Calculated properties

sapphire (Al₂O₃), carbon-on-oxygen substitution, total magnetic moment 0 μB for q = +4 and 1 μB for q = +3 / DD-r2SCAN (remark: it has rearranged away from the named sites; the same atoms are lower as another defect; an unsure charge correction; such values missed their lab check) / emission width at 0 K (electron capture at charge +4) 0.89 eV
ZrHfO₄ [Pc], scandium-on-hafnium substitution next to an oxygen monovacancy, O position, neighbour shell 2 Hf + 2 Zr averaging 2.19 Å, spin moment 1 μB at q = 0, 0 μB at q = -1, metastable at q = 0 / HISS (remark: such values missed their lab check) / emission width at 0 K (electron capture at charge 0) 0.49 eV
monoclinic HfO₂ [P2₁/c], silicon-on-hafnium substitution next to an oxygen monovacancy, O site in a shell of 3 Hf, mean radius 2.08 Å, charge states -2 and -3 with net moments of 0 μB and 1 μB respectively, the -2 state being metastable / HISS (remark: it has rearranged away from the named sites; one charge is never the lowest (negative U); the host also self-traps holes; such values missed their lab check) / emission width at 0 K (hole capture at charge -3) 0.43 eV
β-Ga₂O₃ [C2/m], sulfur-on-oxygen substitution, O site type: 3 × Ga at mean 1.91 Å, spin polarization 1 μB at q = +3 and 0 μB at q = +2 / DFT-HSE06 (remark: one charge is never the lowest (negative U); such values missed their lab check) / emission width at 0 K (electron capture at charge +3) 0.53 eV
4H-SiC [P63mc], As on Si's site next to B on C's site, on the quasi-cubic site of C and the quasi-cubic site of Si, net spin 1 μB at charge +1 and 0 μB at charge 0 / DFT-r2SCAN (remark: one charge would lose its carrier to a band; such values missed their lab check) / emission width at 0 K (electron capture at charge +1) 0.34 eV
cubic C [Fd3̄m], substitutional sulfur, total magnetic moment 0 μB for q = 0 and 1 μB for q = -1 / HISS (remark: such values missed their lab check) / emission width at 0 K (hole capture at charge -1) 0.39 eV
diamond cubic Si [Fd3̄m], substitutional platinum next to the oxygen interstitial, total magnetic moment 1 μB for q = +1 and 0 μB for q = 0 / HISS (remark: such values missed their lab check) / emission width at 0 K (electron capture at charge +1) 0.13 eV
β-Si₃N₄, aluminum-on-silicon substitution next to a nitrogen monovacancy, N site type: 3 × Si at mean 1.73 Å, spin polarization 0 μB at q = 0 and 1 μB at q = -1 / DFT-r2SCAN (remark: such values missed their lab check) / emission width at 0 K (electron capture at charge 0) 0.55 eV / emission width at 0 K (hole capture at charge -1) 0.53 eV
wurtzite AlN [P6₃mc], arsenic-on-aluminum substitution, total magnetic moment 0 μB for q = +2 and 1 μB for q = +1 / DFT-HSE06 (remark: one charge is never the lowest (negative U); such values missed their lab check) / emission width at 0 K (hole capture at charge +1) 0.74 eV
alpha-quartz SiO2 [P3221], P on Si's site next to interstitial O, net spin 1 μB at charge 0 and 0 μB at charge -1, in a metastable form at charge -1 / DFT-r2SCAN (remark: such values missed their lab check) / emission width at 0 K (electron capture at charge 0) 0.68 eV / emission width at 0 K (hole capture at charge -1) 0.63 eV
zinc blende SiGe, phosphorus-on-silicon substitution next to a germanium monovacancy, chemically ordered alloy, total spin moment of 1 μ_B in the 0 charge state and 0 μ_B in the -1 charge state / HISS (remark: the same atoms are lower as another defect; such values missed their lab check) / emission width at 0 K (electron capture at charge 0) 0.08 eV / emission width at 0 K (hole capture at charge -1) 0.06 eV
wurtzite GaN [P63mc], Mg on Ga's site next to a vacancy of Ga, net spin 3 μB at charge -1 and 2 μB at charge -2 / HISS (remark: the spin is unsure; the pair isn't bound at some charges; such values missed their lab check) / emission width at 0 K (electron capture at charge -1) 0.44 eV / emission width at 0 K (hole capture at charge -2) 0.41 eV